PBEsol on r²SCAN geometries gives an interstitial Ag atom (Agᵢ) in trigonal ditungsten carbide in P3̄1m (remark: not checked against measurements) a solution energy (against bulk Ag) of 5.95 eV.
PBEsol on r²SCAN geometries predicts that an interstitial Mn atom (Mnᵢ) in tetragonal dititanium nitride in P4₂/mnm (remark: not checked against measurements) has a solution energy (against bulk Mn) of 3.63 eV.
optB86b-vdW on r²SCAN geometries gives W substituting for Al (WAl) in cubic ruthenium aluminide in Pm3̄m (remark: not checked against measurements) a solution energy (against bulk W and bulk Al) of 0.35 eV.
optB86b-vdW on r²SCAN geometries gives Ti substituting for Mo (TiMo) in tetragonal dimolybdenum nitride in I4₁/amd (remark: not checked against measurements; the host's order may not be its lowest; the perfect host can distort, which makes this less sure; may not be converged with the cell's size) a solution energy (against bulk Ti and bulk Mo) of -2.29 eV.